Calculations on Pb4S2SeTe in P4mm (+1.5% uniaxial strain along [100]) with MS-PBEl yield an energy relative to the unstrained structure of 1.151 meV/atom and a uniaxial stress σ (positive in tension) of 0.777 GPa.
Calculations on Mg2CdHgTe4 in P3m1 (+2% biaxial strain in the (0001) plane) with SevenNet-l3i5+D3(BJ) (machine-learned potential) yield an energy relative to the unstrained structure of 4.705 meV/atom and an avg. in-plane stress (+ = tension) of 1.091 GPa.
With MACE-MPA-0 (machine-learned potential), we obtain for D022 vanadium trialuminide (+1.6% uniaxial strain along [100], other dimensions held) an energy relative to the unstrained structure of 1.960 meV/atom and a uniaxial stress σ (positive in tension) of 2.735 GPa.
With GFN1-xTB (tight binding), we obtain for nickel disilicide in Fm-3m (+1% uniaxial strain along [110]) an energy relative to the unstrained structure of 0.022 meV/atom and a uniaxial stress σ (positive in tension) of 0.088 GPa.
Calculations on 1T-HfSe2 in P-3m1 (-1.2% biaxial strain in the (0001) plane) with r2SCAN+D3(BJ) yield an energy relative to the unstrained structure of 3.440 meV/atom and an avg. in-plane stress (+ = tension) of -1.855 GPa.
With PET-MAD-S 1.6 (machine-learned potential), we obtain for MgZnO2 in P-6m2 (+2.4% uniaxial strain along [1-100], other dimensions held) an energy relative to the unstrained structure of 3.768 meV/atom and a uniaxial stress σ (positive in tension) of 4.535 GPa.
Calculations on AgCuAl2O4 in P-6m2 (+1% biaxial strain in the (0001) plane) with rMS-RPBEl yield an energy relative to the unstrained structure of 1.952 meV/atom and an avg. in-plane stress (+ = tension) of 3.309 GPa.
With PET-OMat-S+D3(BJ) (machine-learned potential), we obtain for Y2In2Se5S in Cm (-4.5% uniaxial strain along [001], other dimensions held) an energy relative to the unstrained structure of 13.63 meV/atom and a uniaxial stress σ (positive in tension) of -3.536 GPa.